{"compound": "tricarbonyl(1,3-cyclohexadiene)ruthenium adsorbed on bare Cu2O(111)", "system": "coverage 0.81 per nm², reacted: split into RuC3O3 (on Cu and O) and C6H8 (on Cu), 4 Ru-C bonds opened", "method": "HSE06-D3//r2SCAN+rVV10", "remark": "not checked against measurements; other products may be lower", "reactive adsorption energy from the gas (negative if exothermic) [eV]": -1.85}
{"compound": "ClF3 adsorbed on bare Ta(110)", "system": "coverage 0.81 per nm², reacted: split into Cl (on Ta) and 3 × F (on Ta), 3 Cl-F bonds opened", "method": "vdW-DF2", "remark": "the same calculation in r2SCAN+rVV10 missed its lab check", "reactive adsorption energy from the gas (negative if exothermic) [eV]": -14.96}
{"compound": "atomic N on H/Ge(110) with a single H bonded to each top Ge atom", "system": "coverage 0.74 per nm², reacted: NH2 (with H2 from the surface, on Ge)", "method": "r2SCAN+rVV10", "remark": "not checked against measurements; other products may be lower", "reactive adsorption energy from the gas (negative if exothermic) [eV]": -4.78}
{"compound": "SiF4 adsorbed on bare Ti(0001)", "system": "coverage 0.84 per nm², reacted: split into SiF3 (on Ti) and F (on Ti), 1 Si-F bond opened", "method": "vdW-DF2", "remark": "the same calculation in r2SCAN+rVV10 missed its lab check; other products may be lower", "reactive adsorption energy from the gas (negative if exothermic) [eV]": -2.85}
{"compound": "XeF2/Al(111), clean surface", "system": "coverage 0.91 per nm², reacted: split into Xe (unbound) and 2 × F (on Al), 2 Xe-F bonds opened", "method": "rev-vdW-DF2", "remark": "the same calculation in r2SCAN+rVV10 missed its lab check", "reactive adsorption energy from the gas (negative if exothermic) [eV]": -6.93}
{"compound": "GeH4/GaN(10-10), clean surface", "system": "coverage 1.01 per nm², reacted: split into GeH3 (on N) and H (on Ga), 1 Ge-H bond opened", "method": "rev-vdW-DF2//r2SCAN+rVV10", "remark": "not checked against measurements; other products may be lower", "reactive adsorption energy from the gas (negative if exothermic) [eV]": -1.83}
{"compound": "Hf(NMe2)4 adsorbed on fluorinated rutile SnO2(110), with 4.7 terminal F and 4.7 bridging F per nm²", "system": "coverage 0.78 per nm², reacted: its Hf on 2 F, rearranged, and in the adsorbate 1 N-N bond formed", "method": "rev-vdW-DF2//r2SCAN+rVV10", "remark": "not checked against measurements; electrons probably enter the slab's conduction band, so it's sensitive to the cell and method; depends on the slab's thickness; other products may be lower", "reactive adsorption energy from the gas (negative if exothermic) [eV]": -3.85}
{"compound": "InMe3 adsorbed on bare tetragonal SrTiO3(001), TiO2-ended", "system": "coverage 0.83 per nm², reacted: split into InCH3 (on O) and 2 × CH3 (on Ti), 2 In-C bonds opened", "method": "rev-vdW-DF2//r2SCAN+rVV10", "remark": "not checked against measurements; the real surface's reconstruction is left out", "reactive adsorption energy from the gas (negative if exothermic) [eV]": -1.34}
{"compound": "NO on θ-TaN(0001), clean Ta-terminated slab", "system": "coverage 1.12 per nm², reacted: split into N (on Ta) and O (on Ta), 1 N-O bond opened", "method": "RPBE", "remark": "the same calculation in r2SCAN+rVV10 missed its lab check; the surface is metastable, as it has a lower form; other products may be lower", "reactive adsorption energy from the gas (negative if exothermic) [eV]": -8.19}
{"compound": "F2 + bare TiN(111) (Ti-terminated) system", "system": "coverage 1.08 per nm², reacted: split into 2 × F (on Ti), 1 F-F bond opened", "method": "rev-vdW-DF2", "remark": "the same calculation in r2SCAN+rVV10 missed its lab check; the program warned about an electronic state", "reactive adsorption energy from the gas (negative if exothermic) [eV]": -10.86}
{"compound": "CF2 on fluorinated anatase TiO2(001) (4.7 terminal F/nm²)", "system": "coverage 0.78 per nm², reacted: split into CF (on O and Ti) and F (on Ti), 1 C-F bond opened", "method": "ωB97M-V//r2SCAN+rVV10", "remark": "not checked against measurements; the real surface's reconstruction is left out; other products may be lower", "reactive adsorption energy from the gas (negative if exothermic) [eV]": -2.02}
{"compound": "iPrOH adsorbed on hydroxylated wurtzite ZnO(0001), with 5.6 bridging OH per nm²", "system": "coverage 0.92 per nm², reacted: split into C3H7O (on Zn) and H (on O), 1 O-H bond opened", "method": "RPBE-D3//r2SCAN+rVV10", "remark": "not checked against measurements; the slab has an unscreened polarization field; other products may be lower", "reactive adsorption energy from the gas (negative if exothermic) [eV]": -1.54}
{"compound": "ClF3/InP(110), clean surface", "system": "coverage 0.68 per nm², reacted: split into Cl (on In and P), 2 × F (on In) and F (on P), 3 Cl-F bonds opened", "method": "rev-vdW-DF2//r2SCAN+rVV10", "remark": "the same calculation in r2SCAN+rVV10 missed its lab check; other products may be lower", "reactive adsorption energy from the gas (negative if exothermic) [eV]": -8.11}
{"compound": "SiMe3(OH) adsorbed on bare monoclinic HfO2(-111)", "system": "coverage 0.76 per nm², reacted: split into SiC3H9O (on Hf) and H (on O), 1 O-H bond opened", "method": "r2SCAN+rVV10", "remark": "not checked against measurements; other products may be lower", "reactive adsorption energy from the gas (negative if exothermic) [eV]": -2.26}
{"compound": "ClF3 on 2×1-reconstructed Si0.5Ge0.5(100) with both atoms of each dimer capped by one Cl", "system": "coverage 0.82 per nm², reacted: split into Cl (on Si) and 3 × F (on Si), 3 Cl-F bonds opened", "method": "rev-vdW-DF2//r2SCAN+rVV10", "remark": "not checked against measurements; one random arrangement of the alloy; other products may be lower", "reactive adsorption energy from the gas (negative if exothermic) [eV]": -9.76}
{"compound": "ZrCl4 + bare WC(0001) (W-terminated) system", "system": "coverage 1.14 per nm², reacted: split into ZrCl2 (on W) and 2 × Cl (on W), 2 Zr-Cl bonds opened", "method": "r2SCAN+rVV10", "remark": "this method missed its lab check; other products may be lower", "reactive adsorption energy from the gas (negative if exothermic) [eV]": -3.49}
{"compound": "adsorbed N atom on α-cristobalite SiO2(101) with 4.9 NH2 per square nanometre", "system": "coverage 0.61 per nm², reacted: N2H2 (with NH2 from the surface, on Si)", "method": "rev-vdW-DF2//r2SCAN+rVV10", "remark": "not checked against measurements; the surface is metastable, as it has a lower form; other products may be lower", "reactive adsorption energy from the gas (negative if exothermic) [eV]": -2.79}
{"compound": "SiMe3(NMe2) adsorbed on bare amorphous Al2O3", "system": "coverage 0.90 per nm², reacted: split into SiC4H12N (on Al and O) and CH3 (on Al), 1 Si-C bond opened", "method": "HSE06-D3//r2SCAN+rVV10", "remark": "not checked against measurements; one small patch, and a learned potential made the glass; other products may be lower", "reactive adsorption energy from the gas (negative if exothermic) [eV]": -2.64}
{"compound": "MoF6 on the bare In2O3(111) surface, bixbyite structure", "system": "coverage 0.56 per nm², reacted: split into MoOF5 (with O from the surface, on In) and F (on In), 1 Mo-F bond opened", "method": "rev-vdW-DF2//r2SCAN+rVV10", "remark": "not checked against measurements; other products may be lower", "reactive adsorption energy from the gas (negative if exothermic) [eV]": -3.16}
{"compound": "NH2 adsorbed on β-Si3N4(0001) with 6.0 Cl and 6.0 NH per nm²", "system": "coverage 0.67 per nm², reacted: its N on 1 Si, Cl came loose from the slab, and in the surface 1 Si-Cl bond opened", "method": "RPBE-D3//r2SCAN+rVV10", "remark": "not checked against measurements; other products may be lower", "reactive adsorption energy from the gas (negative if exothermic) [eV]": -0.86}
{"compound": "SiMe3Cl adsorbed on bare TiC(100)", "system": "coverage 0.82 per nm², reacted: split into SiC3H9 (on C) and Cl (on Ti), 1 Si-Cl bond opened", "method": "rev-vdW-DF2", "remark": "the same calculation in r2SCAN+rVV10 missed its lab check; other products may be lower", "reactive adsorption energy from the gas (negative if exothermic) [eV]": -1.16}
{"compound": "CF2 adsorbed on bare 4H-SiC(11-20)", "system": "coverage 0.93 per nm², reacted: split into CF (on C and Si) and F (on Si), 1 C-F bond opened", "method": "rev-vdW-DF2//r2SCAN+rVV10", "remark": "the same calculation in r2SCAN+rVV10 missed its lab check; other products may be lower", "reactive adsorption energy from the gas (negative if exothermic) [eV]": -4.41}
{"compound": "ClF3 on hydroxylated β-Ga2O3(010) with 5.8 μ1-OH and 5.8 bridging OH per nm²", "system": "coverage 0.73 per nm², reacted: split into F2Cl (on O) and F (on Ga), 1 Cl-F bond opened", "method": "rev-vdW-DF2//r2SCAN+rVV10", "remark": "not checked against measurements; other products may be lower", "reactive adsorption energy from the gas (negative if exothermic) [eV]": -2.17}
{"compound": "O3 adsorbed on Co(0001) bearing a monolayer H overlayer in fcc hollows", "system": "coverage 1.19 per nm², reacted: split into O2H (with H from the surface, on Co) and O (on Co), 1 O-O bond opened", "method": "r2SCAN+rVV10", "remark": "not checked against measurements; other products may be lower", "reactive adsorption energy from the gas (negative if exothermic) [eV]": -4.09}